Computed values

## BeCd2S3 in #164
HSE results
calculated band-gap energy: 1.23 eV

## Mn5Hg2S6Se in Imm2
r²SCAN results
remark: not the ground state
calculated band-gap energy: 0.18 eV

## CuSiSbS in #160, fixed CuSiAsS cell
HISS results
calculated band-gap energy: 1.13 eV

## PtGa2S4 in #12
LDA results
calculated band-gap energy: 0.00 eV

## In4Ga3N7 in R3m
HISS results
calculated band-gap energy: 1.74 eV

## SiC in I212121, +1% biaxial strain in the (001) plane, other dimensions held
HSE results
calculated band-gap energy: 0.20 eV
measured: unstrained SiC (4H, P63mc): band gap 3.23 eV (approximate)

## LaCu2In3 in #191
HSEsol results
calculated band-gap energy: 0.00 eV

## TlNaCdO2 in #12
HSE results
calculated band-gap energy: 1.68 eV

## MgCd2ZnSe4 in #6
evGW@r²SCAN results
calculated band-gap energy: 2.55 eV

## K2NbRuO6 in #225
TM results
calculated band-gap energy: 0.00 eV

## Pt3Pd in #139, (001) in-plane biaxial strain of -1.5%
HSE results
calculated band-gap energy: 0.00 eV

## CSi3 in #187, (0001) in-plane biaxial strain of +1.5%
HSE results
calculated band-gap energy: 0.00 eV